With PBEsol, we obtain for Sn6CuLa2 in Amm2, orthorhombic a heat of formation of -0.55 eV atom⁻¹.